Relaxed structures from a DFT study of an adatom of Ti on free-standing monolayer TiS3

They can include metastable forms and reference structures, such as a clean host or a free molecule. Learned potentials proposed many of the starting structures, and made any amorphous part.

A slab (S144Ti49, charge +2), relaxed in r2SCAN+rVV10:
193
Lattice="20.407 0 0 0 20.027 0 0 0 22" pbc="T T F"
S -0.001 1.482 8.124
S 3.4 1.487 8.11
S 6.803 1.486 8.105
S 10.203 1.484 8.105
S 13.603 1.486 8.106
S 17.005 1.487 8.11
S 0.001 3.513 8.104
S 3.405 3.518 8.109
S 6.804 3.518 8.106
S 10.204 3.517 8.104
S 13.604 3.518 8.106
S 17.003 3.519 8.109
S 0 6.485 8.115
S 3.401 6.485 8.113
S 6.802 6.485 8.11
S 10.204 6.485 8.109
S 13.605 6.485 8.111
S 17.006 6.486 8.113
S 0 8.517 8.115
S 3.401 8.517 8.113
S 6.802 8.517 8.111
S 10.204 8.517 8.109
S 13.605 8.517 8.11
S 17.006 8.517 8.113
S 0 11.488 8.105
S 3.404 11.483 8.111
S 6.804 11.483 8.107
S 10.204 11.485 8.105
S 13.604 11.483 8.108
S 17.003 11.483 8.11
S 0.001 13.519 8.125
S 3.402 13.515 8.111
S 6.804 13.516 8.107
S 10.204 13.517 8.106
S 13.604 13.516 8.106
S 17.007 13.515 8.111
S 3.416 16.496 8.118
S 6.804 16.497 8.113
S 10.203 16.497 8.105
S 13.602 16.497 8.114
S 16.989 16.496 8.119
S 3.42 18.532 8.118
S 6.806 18.531 8.113
S 10.205 18.531 8.105
S 13.604 18.531 8.113
S 16.992 18.533 8.117
S -0.002 16.497 8.171
S 0.003 18.533 8.17
Ti 1.71 2.515 9.607
Ti 5.113 2.508 9.605
Ti 8.508 2.503 9.603
Ti 11.899 2.504 9.603
Ti 15.294 2.509 9.606
Ti 18.696 2.515 9.607
Ti 1.703 7.501 9.61
Ti 5.105 7.501 9.609
Ti 8.505 7.501 9.607
Ti 11.903 7.501 9.607
Ti 15.302 7.501 9.609
Ti 18.704 7.501 9.61
Ti 1.711 12.487 9.608
Ti 5.113 12.493 9.606
Ti 8.508 12.498 9.604
Ti 11.9 12.498 9.604
Ti 15.295 12.493 9.606
Ti 18.697 12.487 9.608
Ti 1.765 17.514 9.599
Ti 5.136 17.514 9.62
Ti 8.515 17.514 9.606
Ti 11.893 17.514 9.606
Ti 15.272 17.515 9.62
Ti 18.643 17.515 9.6
S 1.702 4.995 10.512
S 5.103 4.997 10.509
S 8.504 4.998 10.505
S 11.903 4.998 10.505
S 15.304 4.997 10.509
S 18.705 4.995 10.512
S 1.702 10.007 10.513
S 5.103 10.004 10.509
S 8.504 10.004 10.505
S 11.904 10.004 10.505
S 15.305 10.005 10.509
S 18.706 10.007 10.513
S 1.716 15.024 10.531
S 5.108 15.004 10.503
S 8.505 15.011 10.497
S 11.904 15.011 10.497
S 15.3 15.004 10.502
S 18.694 15.025 10.531
S 1.715 20.005 10.53
S 5.108 20.024 10.502
S 8.504 20.018 10.496
S 11.902 20.018 10.496
S 15.298 20.025 10.502
S 18.691 20.005 10.53
S 0 2.514 11.368
S 3.409 2.492 11.381
S 6.808 2.494 11.379
S 10.203 2.493 11.378
S 13.599 2.495 11.379
S 16.998 2.492 11.381
S 0 7.501 11.381
S 3.403 7.501 11.382
S 6.804 7.501 11.38
S 10.204 7.501 11.379
S 13.604 7.501 11.38
S 17.004 7.501 11.382
S 0 12.488 11.369
S 3.41 12.51 11.382
S 6.809 12.507 11.38
S 10.204 12.509 11.378
S 13.599 12.508 11.38
S 16.998 12.51 11.382
S 0.001 17.517 11.393
S 3.409 17.514 11.401
S 6.81 17.514 11.388
S 10.204 17.514 11.383
S 13.598 17.515 11.388
S 16.998 17.515 11.401
Ti 0 0.093 12.232
Ti 0 14.908 12.233
Ti 3.472 0.004 12.268
Ti 6.835 0.006 12.277
Ti 10.204 0.001 12.274
Ti 13.572 0.006 12.277
Ti 16.935 0.003 12.269
Ti 0 5.013 12.289
Ti 3.406 5.006 12.284
Ti 6.808 5.004 12.278
Ti 10.204 5.003 12.277
Ti 13.6 5.004 12.278
Ti 17.001 5.007 12.285
Ti 0 9.989 12.29
Ti 3.406 9.995 12.285
Ti 6.808 9.997 12.279
Ti 10.204 9.999 12.277
Ti 13.6 9.998 12.279
Ti 17.001 9.995 12.285
Ti 3.472 14.998 12.271
Ti 6.835 14.996 12.277
Ti 10.204 15.001 12.275
Ti 13.573 14.996 12.278
Ti 16.935 14.998 12.269
Ti 0.002 17.514 13.682
S 5.105 1.016 13.784
S 8.506 1.016 13.78
S 11.898 1.016 13.779
S 15.298 1.016 13.782
S 1.666 1.058 13.756
S 18.734 1.057 13.755
S 1.704 3.987 13.783
S 5.106 3.986 13.775
S 8.505 3.986 13.775
S 11.903 3.986 13.775
S 15.302 3.986 13.775
S 18.704 3.988 13.784
S 1.702 6.026 13.778
S 5.106 6.017 13.781
S 8.505 6.018 13.777
S 11.902 6.018 13.777
S 15.301 6.017 13.781
S 18.705 6.027 13.777
S 1.702 8.974 13.777
S 5.106 8.984 13.781
S 8.505 8.984 13.777
S 11.903 8.984 13.777
S 15.302 8.983 13.78
S 18.705 8.975 13.777
S 1.704 11.013 13.785
S 5.106 11.015 13.777
S 8.505 11.016 13.775
S 11.903 11.016 13.775
S 15.302 11.015 13.777
S 18.704 11.013 13.785
S 1.67 13.942 13.755
S 18.737 13.944 13.755
S 5.109 13.985 13.784
S 8.509 13.986 13.78
S 11.899 13.986 13.78
S 15.3 13.986 13.783
S 5.143 16.019 13.772
S 8.515 16.021 13.774
S 11.894 16.021 13.774
S 15.267 16.02 13.772
S 5.144 19.009 13.769
S 8.516 19.008 13.773
S 11.894 19.008 13.773
S 15.265 19.009 13.77
S 1.79 16.013 13.892
S 18.618 16.015 13.896
S 1.792 19.015 13.89
S 18.619 19.013 13.893

A slab (S144Ti49, charge +2, net moment 2 μB), relaxed in r2SCAN+rVV10:
193
Lattice="20.407 0 0 0 20.027 0 0 0 22" pbc="T T F"
S 0 1.482 8.077
S 3.403 1.487 8.067
S 6.804 1.486 8.062
S 10.204 1.485 8.061
S 13.603 1.486 8.062
S 17.004 1.488 8.066
S 0 3.514 8.071
S 3.403 3.52 8.07
S 6.803 3.519 8.063
S 10.203 3.518 8.059
S 13.604 3.519 8.062
S 17.004 3.52 8.07
S 0 6.485 8.075
S 3.399 6.485 8.072
S 6.801 6.485 8.066
S 10.204 6.485 8.064
S 13.606 6.485 8.066
S 17.008 6.485 8.071
S 0 8.516 8.075
S 3.399 8.516 8.071
S 6.801 8.517 8.066
S 10.204 8.517 8.064
S 13.606 8.517 8.066
S 17.008 8.517 8.071
S 0 11.487 8.071
S 3.403 11.482 8.07
S 6.803 11.483 8.062
S 10.204 11.485 8.059
S 13.605 11.483 8.063
S 17.004 11.482 8.07
S 0 13.519 8.077
S 3.403 13.514 8.067
S 6.804 13.516 8.062
S 10.204 13.517 8.061
S 13.603 13.516 8.062
S 17.004 13.514 8.067
S 0 16.497 8.13
S 3.411 16.496 8.084
S 6.799 16.497 8.071
S 10.204 16.497 8.058
S 13.608 16.498 8.071
S 16.997 16.496 8.084
S 0 18.532 8.13
S 3.411 18.532 8.084
S 6.799 18.531 8.071
S 10.204 18.532 8.058
S 13.608 18.532 8.071
S 16.997 18.532 8.084
Ti 1.711 2.51 9.565
Ti 5.113 2.508 9.563
Ti 8.508 2.504 9.558
Ti 11.899 2.504 9.558
Ti 15.294 2.508 9.562
Ti 18.696 2.51 9.565
Ti 1.703 7.501 9.57
Ti 5.105 7.501 9.565
Ti 8.505 7.501 9.562
Ti 11.903 7.501 9.562
Ti 15.302 7.501 9.565
Ti 18.705 7.501 9.57
Ti 1.711 12.492 9.565
Ti 5.113 12.494 9.563
Ti 8.508 12.498 9.558
Ti 11.899 12.498 9.559
Ti 15.294 12.494 9.563
Ti 18.696 12.491 9.565
Ti 1.754 17.514 9.57
Ti 5.13 17.514 9.582
Ti 8.514 17.514 9.559
Ti 11.894 17.515 9.559
Ti 15.277 17.515 9.582
Ti 18.654 17.514 9.57
S 1.701 4.992 10.473
S 5.102 4.998 10.466
S 8.504 4.999 10.46
S 11.904 4.999 10.46
S 15.305 4.998 10.466
S 18.707 4.992 10.473
S 1.7 10.009 10.473
S 5.102 10.004 10.466
S 8.504 10.004 10.46
S 11.904 10.004 10.46
S 15.305 10.004 10.466
S 18.707 10.009 10.474
S 1.718 15.017 10.478
S 5.108 15.004 10.459
S 8.505 15.011 10.45
S 11.903 15.011 10.45
S 15.3 15.004 10.459
S 18.69 15.017 10.479
S 1.718 20.011 10.478
S 5.107 20.025 10.459
S 8.504 20.018 10.45
S 11.903 20.018 10.45
S 15.299 20.025 10.459
S 18.689 20.011 10.477
S 0 2.498 11.332
S 3.411 2.491 11.341
S 6.809 2.495 11.336
S 10.204 2.495 11.333
S 13.598 2.495 11.335
S 16.996 2.492 11.341
S 0 7.501 11.342
S 3.404 7.501 11.34
S 6.804 7.501 11.336
S 10.204 7.501 11.334
S 13.603 7.501 11.336
S 17.003 7.501 11.34
S 0 12.503 11.332
S 3.411 12.51 11.341
S 6.809 12.507 11.336
S 10.204 12.508 11.333
S 13.598 12.507 11.336
S 16.996 12.51 11.341
S 6.812 17.514 11.343
S 10.204 17.515 11.336
S 13.596 17.515 11.343
S 0.001 17.515 11.374
S 3.401 17.514 11.368
S 17.006 17.515 11.368
Ti -0.001 0.022 12.157
Ti 3.472 0.002 12.227
Ti 6.837 0.01 12.231
Ti 10.204 0.004 12.228
Ti 13.571 0.01 12.231
Ti 16.935 0.002 12.226
Ti 0 5.01 12.248
Ti 3.408 5.006 12.242
Ti 6.809 5.005 12.234
Ti 10.204 5.004 12.232
Ti 13.598 5.005 12.234
Ti 16.999 5.006 12.242
Ti 0 9.991 12.248
Ti 3.408 9.995 12.242
Ti 6.809 9.997 12.234
Ti 10.204 9.998 12.232
Ti 13.598 9.997 12.234
Ti 16.999 9.995 12.242
Ti 0 14.978 12.159
Ti 3.472 14.999 12.226
Ti 6.836 14.992 12.232
Ti 10.204 14.998 12.228
Ti 13.571 14.992 12.232
Ti 16.935 14.999 12.227
S 1.65 1.046 13.677
S 5.095 1.013 13.747
S 8.505 1.017 13.737
S 11.9 1.017 13.737
S 15.31 1.014 13.746
S 18.754 1.047 13.678
S 5.11 3.985 13.731
S 8.506 3.986 13.73
S 11.902 3.986 13.73
S 15.298 3.986 13.732
S 18.701 3.993 13.749
S 1.702 6.027 13.734
S 5.105 6.017 13.739
S 8.505 6.018 13.733
S 11.902 6.018 13.733
S 15.302 6.018 13.738
S 18.705 6.026 13.735
S 1.703 8.975 13.735
S 5.106 8.984 13.738
S 8.505 8.984 13.733
S 11.902 8.984 13.733
S 15.302 8.984 13.739
S 18.705 8.974 13.734
S 1.706 11.008 13.749
S 5.109 11.016 13.732
S 8.506 11.016 13.73
S 11.901 11.016 13.73
S 15.297 11.016 13.732
S 18.701 11.008 13.75
S 1.652 13.954 13.679
S 5.097 13.987 13.746
S 8.507 13.985 13.737
S 11.902 13.985 13.737
S 15.311 13.988 13.747
S 18.757 13.954 13.679
S 5.16 16.021 13.721
S 8.518 16.02 13.725
S 11.888 16.02 13.725
S 15.247 16.021 13.721
Ti 0.002 17.514 13.745
S 5.162 19.007 13.72
S 8.52 19.009 13.725
S 11.89 19.009 13.725
S 15.248 19.008 13.72
S 1.707 3.994 13.75
S 1.847 15.978 13.938
S 18.561 15.979 13.937
S 1.85 19.05 13.942
S 18.561 19.05 13.938

A slab (S144Ti49, net moment 2 μB), relaxed in r2SCAN+rVV10:
193
Lattice="20.407 0 0 0 20.027 0 0 0 22" pbc="T T F"
S 0.002 1.481 8.117
S 3.404 1.484 8.109
S 6.803 1.48 8.111
S 10.205 1.479 8.11
S 13.606 1.48 8.11
S 17.007 1.484 8.108
S 0 3.516 8.095
S 3.409 3.519 8.105
S 6.806 3.515 8.11
S 10.205 3.514 8.11
S 13.604 3.515 8.111
S 17 3.519 8.106
S 0.002 6.485 8.106
S 3.404 6.484 8.107
S 6.805 6.484 8.109
S 10.205 6.484 8.11
S 13.606 6.484 8.109
S 17.007 6.484 8.106
S 0.002 8.519 8.108
S 3.404 8.518 8.108
S 6.805 8.518 8.109
S 10.205 8.519 8.11
S 13.606 8.519 8.109
S 17.007 8.519 8.108
S 0 11.487 8.094
S 3.409 11.483 8.107
S 6.806 11.488 8.111
S 10.205 11.488 8.112
S 13.604 11.487 8.112
S 17 11.484 8.108
S 0.002 13.522 8.118
S 3.403 13.518 8.11
S 6.803 13.522 8.112
S 10.205 13.523 8.111
S 13.607 13.522 8.111
S 17.008 13.519 8.109
S 3.419 16.495 8.12
S 6.804 16.496 8.123
S 10.205 16.497 8.116
S 13.604 16.496 8.122
S 16.989 16.495 8.12
S 3.42 18.535 8.119
S 6.806 18.532 8.122
S 10.205 18.532 8.115
S 13.604 18.532 8.121
S 16.989 18.535 8.119
S 0 16.496 8.166
S 0.001 18.535 8.165
Ti 1.709 2.51 9.603
Ti 5.108 2.502 9.612
Ti 8.507 2.497 9.612
Ti 11.903 2.497 9.612
Ti 15.302 2.502 9.611
Ti 18.701 2.51 9.603
Ti 1.704 7.501 9.607
Ti 5.104 7.501 9.609
Ti 8.505 7.501 9.611
Ti 11.905 7.501 9.611
Ti 15.306 7.501 9.609
Ti 18.708 7.501 9.607
Ti 1.709 12.492 9.604
Ti 5.108 12.5 9.613
Ti 8.507 12.505 9.613
Ti 11.903 12.506 9.613
Ti 15.302 12.501 9.613
Ti 18.701 12.492 9.604
Ti 1.762 17.516 9.598
Ti 5.127 17.515 9.63
Ti 8.512 17.514 9.619
Ti 11.897 17.514 9.619
Ti 15.281 17.515 9.629
Ti 18.647 17.516 9.598
S 1.703 5.001 10.503
S 5.103 5 10.505
S 8.505 4.999 10.504
S 11.905 4.999 10.504
S 15.308 4.999 10.505
S 18.708 5 10.504
S 1.703 10.002 10.504
S 5.103 10.003 10.506
S 8.505 10.003 10.505
S 11.905 10.003 10.505
S 15.308 10.003 10.506
S 18.708 10.002 10.504
S 1.723 15.016 10.518
S 5.111 15.005 10.512
S 8.508 15.009 10.507
S 11.904 15.009 10.507
S 15.299 15.004 10.511
S 18.688 15.018 10.52
S 1.722 20.014 10.519
S 5.112 20.024 10.511
S 8.508 20.02 10.506
S 11.904 20.02 10.507
S 15.298 20.025 10.511
S 18.688 20.013 10.52
S 0.002 2.522 11.363
S 3.401 2.498 11.379
S 6.804 2.5 11.38
S 10.205 2.499 11.38
S 13.605 2.5 11.38
S 17.008 2.498 11.379
S 0.002 7.501 11.372
S 3.404 7.501 11.376
S 6.804 7.501 11.378
S 10.205 7.501 11.378
S 13.607 7.501 11.377
S 17.007 7.501 11.376
S 0.002 12.48 11.364
S 3.4 12.504 11.38
S 6.804 12.502 11.381
S 10.205 12.504 11.381
S 13.606 12.502 11.381
S 17.009 12.504 11.38
S 0.002 17.519 11.392
S 3.398 17.515 11.403
S 6.804 17.515 11.393
S 10.204 17.515 11.389
S 13.605 17.515 11.393
S 17.01 17.514 11.402
Ti 0.004 0.101 12.238
Ti 0.004 14.897 12.235
Ti 3.438 0.004 12.28
Ti 6.816 0.002 12.279
Ti 13.592 0.002 12.28
Ti 16.97 0.002 12.277
Ti 0.002 5.008 12.278
Ti 3.403 5.003 12.275
Ti 6.805 5 12.272
Ti 10.205 5 12.272
Ti 13.605 5 12.272
Ti 17.008 5.002 12.275
Ti 0.002 9.993 12.279
Ti 3.402 9.999 12.276
Ti 6.805 10.002 12.273
Ti 10.205 10.003 12.273
Ti 13.605 10.002 12.273
Ti 17.008 10 12.276
Ti 3.437 14.999 12.281
Ti 6.815 15 12.279
Ti 10.204 15.006 12.278
Ti 13.593 15 12.281
Ti 16.971 14.999 12.278
Ti 10.204 20.024 12.277
Ti 0.007 17.514 13.682
S 5.109 1.014 13.795
S 8.508 1.014 13.786
S 11.9 1.014 13.786
S 15.299 1.014 13.793
S 1.67 1.063 13.787
S 18.734 1.061 13.784
S 1.703 3.983 13.774
S 5.104 3.983 13.771
S 8.505 3.983 13.773
S 11.906 3.983 13.772
S 15.307 3.982 13.77
S 18.708 3.983 13.776
S 1.702 6.027 13.771
S 5.104 6.017 13.776
S 8.505 6.017 13.774
S 11.905 6.017 13.773
S 15.307 6.017 13.776
S 18.709 6.027 13.77
S 1.702 8.972 13.769
S 5.103 8.985 13.776
S 8.505 8.985 13.774
S 11.906 8.985 13.774
S 15.307 8.984 13.774
S 18.708 8.973 13.769
S 1.703 11.017 13.777
S 5.104 11.019 13.772
S 8.505 11.019 13.773
S 11.906 11.019 13.773
S 15.307 11.018 13.773
S 18.709 11.017 13.777
S 1.672 13.936 13.788
S 18.734 13.939 13.786
S 5.109 13.988 13.795
S 8.508 13.989 13.786
S 11.9 13.989 13.786
S 15.299 13.987 13.792
S 5.134 16.02 13.782
S 8.512 16.022 13.782
S 11.9 16.022 13.783
S 15.28 16.02 13.783
S 5.135 19.009 13.781
S 8.513 19.007 13.782
S 11.899 19.007 13.783
S 15.279 19.009 13.781
S 1.785 16.014 13.902
S 18.63 16.015 13.904
S 1.789 19.012 13.906
S 18.629 19.012 13.904

A slab (S144Ti49), relaxed in r2SCAN+rVV10:
193
Lattice="20.407 0 0 0 20.027 0 0 0 22" pbc="T T F"
S -0.001 1.48 8.124
S 3.402 1.483 8.114
S 6.802 1.48 8.114
S 10.203 1.479 8.114
S 13.604 1.481 8.114
S 17.005 1.482 8.116
S 0 3.514 8.101
S 3.406 3.517 8.11
S 6.805 3.515 8.113
S 10.204 3.514 8.113
S 13.603 3.515 8.114
S 17.001 3.517 8.11
S 0 6.484 8.113
S 3.401 6.484 8.113
S 6.802 6.484 8.114
S 10.203 6.484 8.114
S 13.605 6.484 8.114
S 17.005 6.484 8.113
S 0 8.518 8.115
S 3.401 8.518 8.114
S 6.802 8.518 8.114
S 10.204 8.518 8.114
S 13.605 8.518 8.115
S 17.006 8.518 8.114
S 0 11.489 8.1
S 3.406 11.485 8.111
S 6.805 11.486 8.115
S 10.204 11.488 8.114
S 13.603 11.487 8.114
S 17.001 11.484 8.112
S 0.001 13.523 8.126
S 3.401 13.519 8.117
S 6.802 13.521 8.115
S 10.204 13.522 8.114
S 13.605 13.521 8.115
S 17.006 13.519 8.115
S 3.421 16.495 8.115
S 6.807 16.496 8.12
S 10.205 16.496 8.114
S 13.602 16.496 8.12
S 16.986 16.495 8.116
S 3.422 18.534 8.115
S 6.806 18.532 8.119
S 10.203 18.532 8.114
S 13.601 18.532 8.12
S 16.986 18.534 8.114
S -0.001 16.496 8.162
S 0.001 18.534 8.161
Ti 1.709 2.51 9.609
Ti 5.109 2.502 9.615
Ti 8.506 2.498 9.615
Ti 11.901 2.498 9.615
Ti 15.298 2.503 9.615
Ti 18.698 2.51 9.611
Ti 1.702 7.501 9.615
Ti 5.103 7.501 9.615
Ti 8.504 7.501 9.615
Ti 11.904 7.501 9.615
Ti 15.305 7.501 9.615
Ti 18.706 7.5 9.615
Ti 1.709 12.492 9.612
Ti 5.109 12.499 9.617
Ti 8.506 12.504 9.616
Ti 11.901 12.504 9.616
Ti 15.298 12.499 9.616
Ti 18.699 12.492 9.61
Ti 1.764 17.515 9.594
Ti 5.13 17.514 9.628
Ti 8.512 17.514 9.619
Ti 11.896 17.514 9.619
Ti 15.277 17.515 9.628
Ti 18.643 17.515 9.594
S 1.701 4.999 10.511
S 5.101 4.999 10.511
S 8.503 4.999 10.509
S 11.904 4.999 10.509
S 15.306 4.999 10.511
S 18.706 4.998 10.511
S 1.701 10.003 10.512
S 5.101 10.003 10.512
S 8.503 10.003 10.51
S 11.904 10.003 10.51
S 15.306 10.003 10.512
S 18.706 10.003 10.512
S 1.717 15.021 10.527
S 5.109 15.005 10.512
S 8.505 15.009 10.508
S 11.902 15.009 10.508
S 15.298 15.005 10.512
S 18.689 15.022 10.526
S 1.718 20.009 10.525
S 5.11 20.023 10.511
S 8.506 20.019 10.507
S 11.902 20.019 10.507
S 15.297 20.024 10.511
S 18.689 20.008 10.526
S 0 2.519 11.369
S 3.402 2.496 11.384
S 6.804 2.499 11.384
S 10.203 2.497 11.384
S 13.603 2.499 11.385
S 17.004 2.496 11.385
S 0 7.501 11.38
S 3.402 7.501 11.383
S 6.803 7.501 11.383
S 10.204 7.501 11.383
S 13.604 7.501 11.383
S 17.005 7.501 11.383
S -0.001 12.482 11.37
S 3.403 12.505 11.385
S 6.804 12.503 11.386
S 10.204 12.505 11.385
S 13.604 12.503 11.386
S 17.005 12.505 11.385
S 0 17.517 11.384
S 3.402 17.514 11.402
S 6.806 17.514 11.394
S 10.204 17.514 11.391
S 13.602 17.515 11.394
S 17.005 17.514 11.402
Ti 0 0.105 12.238
Ti 0 14.893 12.239
Ti 3.45 0.005 12.278
Ti 6.822 0.002 12.282
Ti 13.584 0.002 12.282
Ti 16.957 0.003 12.277
Ti 0.001 5.009 12.286
Ti 3.402 5.003 12.282
Ti 6.804 5.001 12.277
Ti 10.203 5 12.277
Ti 13.602 5.001 12.277
Ti 17.005 5.003 12.283
Ti 0 9.992 12.287
Ti 3.402 9.999 12.283
Ti 6.804 10.001 12.278
Ti 10.204 10.002 12.278
Ti 13.603 10.001 12.278
Ti 17.005 9.999 12.283
Ti 3.45 14.997 12.279
Ti 6.821 15 12.283
Ti 10.203 15.006 12.281
Ti 13.587 15 12.282
Ti 16.958 14.997 12.28
Ti 10.204 20.023 12.28
Ti 0 17.514 13.665
S 5.113 1.015 13.794
S 8.509 1.013 13.789
S 11.897 1.013 13.79
S 15.295 1.014 13.796
S 1.672 1.065 13.78
S 18.732 1.064 13.777
S 1.702 3.982 13.78
S 5.103 3.983 13.777
S 8.503 3.982 13.777
S 11.904 3.982 13.777
S 15.304 3.982 13.776
S 18.706 3.984 13.784
S 1.701 6.027 13.78
S 5.103 6.017 13.782
S 8.503 6.016 13.779
S 11.903 6.017 13.779
S 15.304 6.016 13.784
S 18.707 6.028 13.777
S 1.7 8.973 13.777
S 5.102 8.985 13.783
S 8.504 8.985 13.78
S 11.904 8.985 13.78
S 15.305 8.984 13.782
S 18.706 8.973 13.779
S 1.702 11.017 13.785
S 5.104 11.019 13.777
S 8.503 11.019 13.778
S 11.904 11.019 13.778
S 15.304 11.018 13.78
S 18.706 11.017 13.783
S 1.674 13.934 13.78
S 18.733 13.935 13.779
S 5.112 13.987 13.796
S 8.509 13.989 13.79
S 11.899 13.989 13.789
S 15.295 13.987 13.796
S 5.13 16.021 13.782
S 8.51 16.023 13.785
S 11.898 16.023 13.784
S 15.277 16.021 13.782
S 5.131 19.008 13.781
S 8.51 19.006 13.784
S 11.897 19.006 13.784
S 15.276 19.007 13.779
S 1.781 16.015 13.893
S 18.626 16.015 13.897
S 1.783 19.012 13.893
S 18.624 19.012 13.9

A slab (S144Ti49, net moment 2 μB), relaxed in r2SCAN+rVV10:
193
Lattice="20.407 0 0 0 20.027 0 0 0 22" pbc="T T F"
S 0 1.477 8.119
S 3.401 1.48 8.11
S 6.801 1.477 8.112
S 10.203 1.476 8.111
S 13.605 1.477 8.112
S 17.006 1.48 8.111
S 0 3.512 8.095
S 3.408 3.515 8.107
S 6.805 3.511 8.111
S 10.204 3.51 8.111
S 13.602 3.511 8.111
S 16.999 3.515 8.107
S 0 6.481 8.106
S 3.402 6.481 8.107
S 6.803 6.481 8.109
S 10.204 6.481 8.109
S 13.605 6.481 8.109
S 17.005 6.481 8.107
S 0 8.515 8.107
S 3.402 8.515 8.108
S 6.803 8.515 8.109
S 10.204 8.515 8.11
S 13.605 8.515 8.109
S 17.005 8.515 8.108
S -0.001 11.484 8.094
S 3.407 11.481 8.105
S 6.804 11.485 8.11
S 10.203 11.486 8.11
S 13.601 11.485 8.111
S 16.998 11.481 8.106
S -0.001 13.518 8.118
S 3.401 13.516 8.11
S 6.801 13.52 8.112
S 10.203 13.52 8.111
S 13.605 13.519 8.112
S 17.005 13.516 8.111
S 3.417 16.492 8.12
S 6.802 16.494 8.122
S 10.202 16.494 8.116
S 13.601 16.494 8.123
S 16.987 16.492 8.12
S 3.418 18.531 8.12
S 6.803 18.53 8.123
S 10.203 18.529 8.116
S 13.602 18.53 8.123
S 16.987 18.532 8.121
S -0.002 16.492 8.167
S -0.001 18.531 8.167
Ti 1.707 2.507 9.604
Ti 5.107 2.498 9.613
Ti 8.505 2.494 9.613
Ti 11.902 2.494 9.613
Ti 15.3 2.499 9.613
Ti 18.7 2.507 9.604
Ti 1.702 7.497 9.607
Ti 5.103 7.498 9.609
Ti 8.504 7.498 9.61
Ti 11.904 7.498 9.61
Ti 15.305 7.498 9.61
Ti 18.706 7.498 9.607
Ti 1.706 12.489 9.603
Ti 5.106 12.497 9.612
Ti 8.504 12.502 9.612
Ti 11.901 12.502 9.613
Ti 15.299 12.497 9.612
Ti 18.699 12.489 9.604
Ti 1.76 17.511 9.599
Ti 5.126 17.511 9.631
Ti 8.51 17.511 9.62
Ti 11.895 17.512 9.62
Ti 15.279 17.512 9.631
Ti 18.645 17.512 9.599
S 1.701 4.997 10.504
S 5.101 4.996 10.506
S 8.503 4.996 10.505
S 11.904 4.996 10.505
S 15.306 4.996 10.506
S 18.706 4.997 10.504
S 1.701 9.999 10.504
S 5.101 9.999 10.505
S 8.503 10 10.504
S 11.903 10 10.505
S 15.305 9.999 10.506
S 18.705 9.999 10.504
S 1.72 15.013 10.52
S 5.109 15.002 10.512
S 8.504 15.006 10.507
S 11.9 15.006 10.507
S 15.296 15.001 10.512
S 18.685 15.013 10.52
S 1.72 20.009 10.521
S 5.109 20.021 10.512
S 8.505 20.017 10.508
S 11.901 20.017 10.508
S 15.296 20.021 10.512
S 18.686 20.01 10.521
S 0 2.518 11.365
S 3.4 2.495 11.381
S 6.803 2.497 11.381
S 10.203 2.495 11.381
S 13.604 2.497 11.381
S 17.007 2.495 11.381
S 0 7.498 11.372
S 3.402 7.498 11.376
S 6.802 7.498 11.377
S 10.204 7.498 11.378
S 13.605 7.498 11.377
S 17.006 7.498 11.376
S -0.001 12.477 11.364
S 3.399 12.5 11.38
S 6.802 12.499 11.381
S 10.203 12.5 11.381
S 13.603 12.499 11.381
S 17.006 12.501 11.38
S -0.001 17.511 11.393
S 3.396 17.511 11.404
S 6.802 17.511 11.394
S 10.202 17.511 11.39
S 13.602 17.511 11.394
S 17.008 17.511 11.404
Ti 0 0.098 12.239
Ti -0.001 14.896 12.237
Ti 3.437 0 12.28
Ti 6.814 -0.001 12.281
Ti 13.591 -0.001 12.281
Ti 16.969 0 12.28
Ti 0 5.005 12.279
Ti 3.401 4.999 12.276
Ti 6.804 4.998 12.273
Ti 10.204 4.997 12.273
Ti 13.604 4.998 12.273
Ti 17.007 4.999 12.276
Ti 0 9.991 12.278
Ti 3.401 9.996 12.275
Ti 6.803 9.998 12.272
Ti 10.203 9.999 12.272
Ti 13.603 9.998 12.273
Ti 17.006 9.996 12.276
Ti 3.436 14.995 12.279
Ti 6.814 14.996 12.28
Ti 10.202 15.002 12.278
Ti 13.591 14.997 12.281
Ti 16.968 14.996 12.28
Ti 10.203 20.021 12.278
Ti -0.001 17.511 13.684
S 5.107 1.011 13.795
S 8.506 1.01 13.787
S 11.898 1.011 13.787
S 15.297 1.012 13.794
S 1.67 1.059 13.788
S 18.734 1.06 13.787
S 1.702 3.98 13.775
S 5.103 3.98 13.771
S 8.503 3.98 13.773
S 11.905 3.98 13.773
S 15.305 3.98 13.772
S 18.707 3.981 13.776
S 1.701 6.025 13.771
S 5.102 6.014 13.776
S 8.503 6.014 13.774
S 11.904 6.014 13.774
S 15.305 6.014 13.776
S 18.707 6.025 13.771
S 1.7 8.97 13.768
S 5.102 8.982 13.776
S 8.503 8.982 13.774
S 11.904 8.982 13.774
S 15.305 8.982 13.776
S 18.707 8.971 13.769
S 1.701 11.014 13.777
S 5.102 11.016 13.771
S 8.502 11.016 13.773
S 11.903 11.016 13.772
S 15.304 11.016 13.771
S 18.706 11.015 13.776
S 1.671 13.935 13.786
S 18.734 13.936 13.787
S 5.108 13.984 13.794
S 8.507 13.985 13.786
S 11.898 13.985 13.787
S 15.297 13.984 13.795
S 5.13 16.017 13.783
S 8.508 16.018 13.783
S 11.895 16.019 13.783
S 15.274 16.017 13.782
S 5.131 19.006 13.782
S 8.51 19.004 13.783
S 11.897 19.004 13.783
S 15.275 19.006 13.783
S 1.782 16.012 13.905
S 18.622 16.012 13.906
S 1.782 19.009 13.905
S 18.624 19.01 13.906
